formula  case  functional  remark  result
C substituting for Si at the coincidence interface of Si-terminated CoSi2(111) with β-Si3N4(0001)  substituting on the most compressed Si site, one solute atom per 0.49 nm², matched at 4:1 surface cells, rotated by 0°, Si3N4 strained by -1.2% and -1.2%  r²SCAN  not checked against measurements; an idealized interface, with no sites tried inside the Si3N4; the solute relaxes over 1 Å off that site  segregation energy from substitutional solution in the CoSi2 bulk (negative when the solute is bound) -0.65 eV
C1 (CaF2-type) CoSi2 with Mn substituted on Si sites at the Σ11 (113)[1-10] symmetric tilt grain boundary  one solute atom per 0.94 nm²  RPBE  not checked against measurements  E_seg at the most stable segregation site, relative to a substitutional site in bulk CoSi2 (negative if bound) -0.42 eV
Al incorporated on the Si sublattice at the CoSi2/3C-SiC coincidence interface (both crystals (111)-oriented and Si-terminated)  one solute atom per 1.10 nm², matched at 9:13 surface cells, rotated by 13.9°, SiC strained by 1.5% and 1.5%  RPBE  not checked against measurements; an idealized interface, with no sites tried inside the SiC  E_seg at the most stable segregation site, relative to a substitutional site in bulk CoSi2 (negative if bound) -0.31 eV
Co_Si at the CoSi2(111) (Si-terminated)/TaN(0001) (WC-type, N-terminated) coincidence interface  substituting for Si 2.1 Å from the interface plane, one antisite atom per 0.86 nm², matched at 7:12 surface cells, rotated by 10.9°, TaN strained by -2.2% and -2.2%  r²SCAN  not checked against measurements; an idealized interface, with no sites tried inside the TaN; a lower structure may exist; the clean interface may be only metastable  segregation energy from substitutional solution in the CoSi2 bulk (negative when the solute is bound) -0.38 eV
As substituting for Si at the coincidence interface of Si-terminated CoSi2(111) with two sheets of graphene  one solute atom per 1.10 nm², matched at 3:7 surface cells, rotated by 10.9°, graphene strained by 0.1% and 0.1%  r²SCAN+rVV10  not checked against measurements; an idealized interface, with no sites tried inside the graphene  E_seg at the most stable segregation site, relative to a substitutional site in bulk CoSi2 (negative if bound) -1.38 eV
Co_Si at the CoSi2(111)/Ti(0001) coincidence interface (Si-terminated CoSi2)  substituting for Si 0.9 Å from the interface plane, one antisite atom per 0.86 nm², matched at 7:12 surface cells, rotated by 10.9°, Ti strained by -2.2% and -2.2%  r²SCAN  not checked against measurements; an idealized interface, with no sites tried inside the Ti; the partner has distorted; the host has moments that may be an artifact; the interface was relaxed in a higher electronic state  segregation energy from substitutional solution in the CoSi2 bulk (negative when the solute is bound) 0.21 eV
S substituting for Si at the coincidence interface of Si-terminated CoSi2(111) with N-terminated wurtzite AlN(000-1)  substituting for Si 1.3 Å from the interface plane, one solute atom per 1.10 nm², matched at 9:13 surface cells, rotated by 13.9°, AlN strained by 0.7% and 0.7%  r²SCAN  not checked against measurements; an idealized interface, with no sites tried inside the AlN  segregation energy from substitutional solution in the CoSi2 bulk (negative when the solute is bound) -0.24 eV
S substituting for Co at the coincidence interface of Si-terminated CoSi2(111) with bcc Ta(110)  one solute atom per 1.22 nm², matched at 5:8 surface cells, rotated by 24.7°, Ta strained by 0.5% and -1.5%  GGA-PBEsol  not checked against measurements; an idealized interface, with no sites tried inside the Ta; the solute relaxes over 1 Å off that site  E_seg at the most stable segregation site, relative to a substitutional site in bulk CoSi2 (negative if bound) -0.45 eV